First-principles data

According to PBEsol + harmonic transition-state theory on rescaled r²SCAN geometries and vibrations, H$_{i}$ diffusion in copper [Fm$\bar{3}$m, #225] (quantum tunnelling not included) (remark: the same calculation in r2SCAN missed its lab check on activation energies) has a common logarithm of the diffusion constant in m² s⁻¹ at 100 °C of -12.4, a common logarithm of the diffusion constant in m² s⁻¹ at 400 °C of -9.7, a common logarithm of the diffusion constant in m² s⁻¹ at 800 °C of -8.4, an activation energy for diffusion from the Arrhenius slope at 400 °C of 0.46 eV and a log₁₀[D₀/(m² s⁻¹)] at 400 °C of -6.2.
According to harmonic transition-state theory on r²SCAN+rVV10//rev-vdW-DF2, the reaction H2* + Cl* → HCl* + H* on Si-terminated C49-TiSi2(021) (axes a < c < b) (remark: the same calculation in rev-vdW-DF2 missed its lab check on barriers) has a log10 of the site-normalized forward rate constant in s⁻¹ at unit coverages, 200 °C of -5.5, a log10 of the site-normalized forward rate constant in s⁻¹ at unit coverages, 300 °C of -2.9, a log10 of the site-normalized forward rate constant in s⁻¹ at unit coverages, 400 °C of -1.0 and a base-10 logarithm of the per-site reverse rate constant in s⁻¹ at 300 °C and unit coverages of 7.1.
At the DD-r²SCAN level, Ni on Al's site in α-Al2O3 [R-3c] (in its lowest form at each charge) (remark: not checked against measurements) shows a lowest principal elastic dipole moment at charge +1 and E$_F$ = E$_v$ (positive sign: defect expands the lattice) of -3.9 eV, an elastic dipole tensor, middle principal component, q = +1, E$_F$ at VBM, positive if the defect expands the lattice of -3.9 eV and a maximum eigenvalue of the elastic dipole tensor P$_{ij}$ for q = +1 and E$_F$ = E$_{VBM}$ (positive = expansive) of 4.3 eV.
According to r²SCAN+rVV10//rev-vdW-DF2, the reaction NH3* + F* → NH2* + HF* on Rh(111) (remark: not checked against measurements; the slab's lower magnetic state isn't used) has a reaction energy for separately adsorbed reactants and products of 0.51 eV.
According to r²SCAN with semicore states, an O atom (bonded to 3 Ga at 1.84 to 1.98 Å) in amorphous form of Ga$_2$O$_3$ (quenched structure 2, no defects) (remark: such values missed their lab check; a learned potential made the glass) has a ¹⁷O C_Q of 5.12 MHz.
According to HSE06-D3(BJ)//r²SCAN+rVV10, the reaction O-[C4H12NSi]* + MoOF4 → O-MoOF3* + [C4H12NSi]F at a full inhibitor layer of bis(dimethylamino)dimethylsilane (bound by SiMe2(NMe2)2 + H* → SiC4H12N* + C2H7N; 2.1 per nm²) on amorphous SiO$_2$ surface with an OH density of 4.1 nm⁻² (A = 1.45 nm² per cell) (remark: not checked against measurements; one patch of a glass that a learned potential made; the slab has a lower form) has an apparent barrier (transition state vs. separated reactants) of 1.17 eV, an activation barrier relative to the adsorbed state of 2.14 eV, a reaction energy before product desorption, relative to the separated reactants of 0.05 eV and a ΔE$_{rxn}$ (separated reactants → separated products) of 0.11 eV.
According to B2GP-PLYP-D3(BJ)//ωB97X-D3(BJ), the dipolar dissociation (DD) channel e + AuBr$_3$ → Br⁻ + [AuBr$_2$]⁺ + e (gas phase, rearranged cation) (remark: not checked against measurements; a ground state's spin is unsure) has a thermochemical reaction threshold ΔE(0 K) of 7.98 eV.
According to HSE06 ΔSCF on r²SCAN geometries, an O atom (neighbours Zn at 2.02 Å (which has 3 O), In at 2.14 Å (5 O), In at 2.26 Å (5 O), In at 2.30 Å (6 O); 2.39 Å from the defect) at an O vacancy holding one H (charge +1; as H on metal; the missing O was bonded to 1 In and 2 Zn; nearest metals Zn at 1.5 Å, Zn at 1.6 Å, In at 2.5 Å, Ga at 2.9 Å and Zn at 3.4 Å) in amorphous InGaZnO$_4$ with a low mass density of 5.53 g cm⁻³ (remark: not checked against measurements; a learned potential made the glass; without the cell's charged background, about 0.2 eV higher per unit of positive charge) has an O 1s core-level binding energy shift relative to the O average in the defect-free film of -0.28 eV.
At the PBEsol (partly with r²SCAN force constants) + T-matrix and Boltzmann transport level, the P$_{Ge}$ defect in argutite (germanium dioxide) (q = +1, w/o free-carrier scattering, directional avg.) (remark: the same calculation in r2SCAN missed its lab check on dopants that give free carriers; the defect's scattering is probably a little low) shows a critical defect concentration for a 10% drop in κ$_L$ at 300 K of 8.4e+19 cm^-3.
According to rev-vdW-DF2//r²SCAN+rVV10, the reaction O(surface) + F2(g) → 2 F(surface) + 1/2 O2(g) on initially clean monoclinic HfO$_2$($\bar{1}$11) with 5.3 × 10¹⁴ O atoms per cm² replaced, each by 2 F atoms (surface area of 1.31 nm² per cell) (remark: not checked against measurements) has a mean energy change of the reaction on going from zero to this coverage of -4.77 eV.
According to DFT-r2SCAN, the Fe$_{i}$ defect in diamond (carbon) (in the lowest-energy configuration along its migration path) (remark: this method missed its lab check) has a lowest principal elastic dipole moment at charge +1 and E$_F$ = E$_v$ (positive sign: defect expands the lattice) of 20.2 eV, an elastic dipole tensor, middle principal component, q = +1, E$_F$ at VBM, positive if the defect expands the lattice of 36.4 eV and a maximum eigenvalue of the elastic dipole tensor P$_{ij}$ for q = +1 and E$_F$ = E$_{VBM}$ (positive = expansive) of 72.2 eV.
At the RPBE level, a single Mg adatom on the Ni(111) surface (remark: the same calculation in r2SCAN+rVV10 missed its lab check on metal adatoms) shows an adatom binding energy relative to the free atom (negative = bound) of -1.813 eV.
According to HSE06 ΔSCF on r²SCAN geometries, an O atom (neighbours Zn at 1.88 Å (which has 4 O), Zn at 1.90 Å (4 O), In at 2.13 Å (5 O); 3.12 Å from the defect) at an O vacancy holding one H (charge -1; as H on metal; the missing O was bonded to 1 In, 1 Ga and 2 Zn; nearest metals Zn at 2.1 Å, In at 2.3 Å, Zn at 2.3 Å, Ga at 2.5 Å and Ga at 3.4 Å) in In-Ga-Zn oxide (amorphous, 1:1:2 metal atomic ratio) (remark: not checked against measurements; a learned potential made the glass; metals trap two of the electrons, and in HSE06 such forms are almost never as stable as charge +1; includes a lasting rearrangement of the glass; without the cell's charged background, about 0.2 eV higher per unit of positive charge) has an O 1s core-level binding energy shift relative to the O average in the defect-free film of -0.95 eV.
At the DFT-r2SCAN level, the Mo$_{i}$ defect in nickel monosilicide [Pnma, #62] (remark: not checked against measurements; it pushes an atom of Ni off its site) shows a heat of solution of Mo from bulk molybdenum of 2.12 eV.
At the r²SCAN+rVV10 level, the reaction Si-H + NH3 → Si-NH2 + H2 of one molecule with one Si-H bond in hydrogenated amorphous silicon nitride (SiN:H) with 20% H (modelled as Si44N62H26) (at one 1.48 Å bond picked for a low transition state, with the attacked Si bonded to H at 1.48, N at 1.72, N at 1.73 and N at 1.75 Å, and the leaving H to 1 Si, with the molecule beside it, before it reacts) (remark: the glass is a bond-switching model) shows a partial charge of the attacked silicon from Bader analysis of 3.01 e, a q$_{Bader}$(leaving H) of -0.68 e, a Bader charge on the N atom of the molecule of -1.40 e and a Bader charge on the transferred H atom of 0.44 e.
At the ωB97M-V//ωB97X-D3(BJ) level, the gas-phase dissociative ionization e⁻ + Mo(C2H4)(CO)4 → Mo(C2H4)(CO)3⁺ + CO + 2 e⁻ (remark: not checked against measurements; far from the other functionals) shows a thermochemical reaction threshold ΔE(0 K) of 8.76 eV.
At the HSE06 ΔSCF on r²SCAN geometries level, N on O's site in monoclinic ZrO2 [P21/c] (charge -1, on the O site with 4 Zr at 2.15 to 2.27 Å, atom: O with 3 Zr at 2.05 to 2.14 Å, 4.3 Å from the defect) (remark: such values missed their lab check) shows a ΔE$_B$(O 1s) relative to the same site in the perfect lattice of -0.33 eV and an O 1s core-level binding energy shift relative to the average over O sites in the perfect crystal of -0.58 eV.
At the r²SCAN-D4/SMD//B3LYP-D4 level, the aqueous cleavage of the Si-N bond of Si(OH)3-NH2 (a cluster model of silicon nitride) by NH2OH (by its O) (explicit solvation by 3 further H2O, 1 mol dm⁻³ etchant, by an associative mechanism) (remark: this method missed its lab check) shows a G(reactant complex) − G(separated reactants) at 25 °C of 10.9 kJ/mol, a Gibbs free energy of the first transition state (Si-O bond formation) relative to the separated reactants at 25 °C of 36.3 kJ/mol, a Gibbs free energy of the first intermediate (adduct) relative to the separated reactants at 25 °C of 11.6 kJ/mol, a Gibbs free energy change from the separated reactants to the second intermediate, an adduct, at 25 °C of -8.2 kJ/mol, a G$_{rel}$ of the 3rd TS (Si-N bond-breaking step, T = 25 °C, zero at isolated reactants) of 10.8 kJ/mol and a G(product complex) − G(separated reactants) at 25 °C of -34.5 kJ/mol.
According to DFT (LDA), a stack of α-In2Se3 (fourfold side down), α-In2Se3 (fourfold side down) and α-In2Se3 (fourfold side up) (bottom to top) in AbBcA CbBaC AcBbA stacking (sites lettered from the bottom, anions in capitals) (remark: not checked against measurements; rough, as the gap is nearly or fully closed; the LDA lacks long-range dispersion) has an E$_b$ per interface of 11.07 meV/Å^2.
At the RPBE//rev-vdW-DF2 level, the reaction chd* → cyclo[CH2CHCHCHCHCH]* + H* on Ir(111) precovered with 11.6 F per nm² (1.03 nm² cell, chd: 1,3-cyclohexadiene) shows an activation energy from the adsorbed reactant of 0.52 eV and a change in transition-state energy from the clean surface, with both energies relative to the gas of 0.18 eV.
According to transition-state theory on r²SCAN+rVV10, MoO2Cl2 adsorbed on a full inhibitor layer of butanethiol (bound by BuSH → C4H9S* + ½ H2; 5.7 per nm²), less one molecule per cell, on bare Ru(0001) surface (10 Pa gas pressure, 1.57 nm² cell) (remark: not checked against measurements; it binds more strongly between the inhibitors; the adsorbed precursor is ionized, so this holds only at about one per cell; with estimated vibrations) has a log10 of the equilibrium site occupancy (fraction of sites) by the intact molecule at 400 °C, neglecting reactions of -6.0.
At the DFT-r2SCAN level, an O atom (bonded to 1 In, 1 Ga and 2 Zn; to 1 Ga and 2 Zn without the defect; 2.44 Å from the defect) at interstitial H (charge -1; as H on metal; nearest metals Ga at 1.6 Å, Ga at 2.4 Å, Zn at 2.4 Å, Zn at 2.9 Å and In at 3.2 Å) in In-Ga-Zn oxide (amorphous, 5:1:6 metal atomic ratio) (remark: such values missed their lab check; a learned potential made the glass; usually not the lowest form at this charge) shows a ¹⁷O C_Q of -3.38 MHz and an asymmetry parameter η of the electric field gradient tensor of 0.49.
According to r²SCAN-D4//ωB97X-D3(BJ), the CO⁺ + Ru(CO)$_2$ + 2e⁻ fragmentation channel of gas-phase Ru(CO)$_3$ under electron impact (remark: not checked against measurements) has a thermochemical reaction threshold ΔE(0 K) of 15.74 eV.
According to HISS, the Ag$_{i}$ defect in 4H-silicon carbide [P6$_3$mc, #186] (spin-polarized, total moment 1 μB at charge state 0 and 0 μB at charge state -1, not the lowest-energy structure but a metastable one at charge state 0) (remark: one charge is never the lowest (negative U)) has a ΔQ (0/-1) of 0.99 amu^½ Å and a max. atomic displacement, 0/-1 of 0.09 Å.